crystal & symmetry & case & method & remark & result \\
\hline
V$_{8}$Sn(101) slab & I4/mmm & 11.5 Å thick & HSE06 & - & work function 3.6 eV \\
MgSnN$_{2}$ & I-42d & - & PBEsol & doubtful & average ε$_{∞}$ 6.412; orientationally averaged refractive index in the long-wavelength limit 2.532 \\
UNi$_{4}$Zn & F-43m & $\mathrm{Al_{Ni}}$ defect, 1 of 16 replaced & MACE-MPA-0 (machine-learned potential) & - & energy of substitution -0.1 eV \\
MgZr$_{2}$Mo(110) slab & P4/mmm & 4.8 Å thick & mBEEF & doubtful: it includes the strain energy of another functional's geometry & surface energy σ 1.5 J/m2 \\
MnCl$_{4}$ & C2/c & $\mathrm{V_{Mn}}^{0}$ defect, Mn-rich limit, 30-atom supercell & SevenNet-0 (machine-learned potential) & doubtful: it includes the strain energy of another functional's geometry & defect formation enthalpy ΔH$_{f}$ 4.8 eV \\
Sc$_{4}$IrNiCu$_{2}$ & R-3m & - & HSE12s & - & near-Fermi-level density of states (DOS, window half-width ≈ 0.4 eV) 0.539 states/eV per atom \\
TiSi$_{2}$ & P3$_{2}$12 & $\mathrm{Sn_{Si}}$ defect, 1 of 18 replaced & SevenNet-l3i5 (machine-learned potential) & - & energy of substitution 1.1 eV \\
ScZrRh$_{2}$ & Fm-3m & - & PBEsol+DMFT & - & max. long-lived d moment (PM state) 0.069 Bohr magnetons; highest instantaneous on-site magnetic moment of the d electrons 1.208 Bohr magnetons; quasiparticle mass enhancement factor m*/m$_{b}$ 1.069 \\
ordered Ga$_{0.8}$Al$_{0.2}$As & Imm2 & - & r2SCAN & - & formation energy -0.5 eV per atom \\
Ba$_{2}$Pt$_{3}$PdZn$_{4}$ & P-4m2 & $\mathrm{Zn_{Pt}}^{0}$ defect (4-fold site), 30-atom supercell & r2SCAN+D3(BJ)-ATM & - & near-Fermi-level density of states (DOS, window half-width ≈ 0.4 eV) 0.343 states/eV per atom \\
La$_{2}$Pd$_{6}$B(0001) slab & R-3m & 15.4 Å thick & PBEsol & - & work function 4.0 eV \\
RuCo$_{2}$Ni$_{2}$Al$_{5}$ & Cm & - & vdW-DF2 & - & near-Fermi-level density of states (DOS, window half-width ≈ 0.4 eV) 0.438 states/eV per atom; spin polarization near the Fermi level 2.21 %; maximum local spin moment 0.707 Bohr magnetons \\
La$_{2}$MnZnN & P4/mmm & - & HSE06 & - & near-Fermi-level density of states (DOS, window half-width ≈ 0.4 eV) 0.458 states/eV per atom; maximum local spin moment 3.463 Bohr magnetons \\
HfTiMoCo & F-43m & $\mathrm{Fe_{Co}}$ defect, 1 of 8 replaced & r2SCAN & doubtful: the cells may be in different spin or electronic states, so their differences needn't come from the stated change & near-Fermi-level density of states (DOS, window half-width ≈ 0.4 eV) 0.778 states/eV per atom \\
Mn$_{2}$Fe$_{2}$PdPt$_{5}$Ni$_{6}$ & Fmm2 & - & SOGGA11 & - & computed bandgap 0.0 eV \\
ordered In$_{0.2}$Al$_{0.8}$P$_{0.8}$Sb$_{0.2}$ & R3m & $\mathrm{V_{P}}^{0}$ defect (site 1 of 4), 40-atom supercell & HSE06 & doubtful & net μ$_{spin}$ per cell 0.500 Bohr magnetons; maximum local spin moment 0.066 Bohr magnetons \\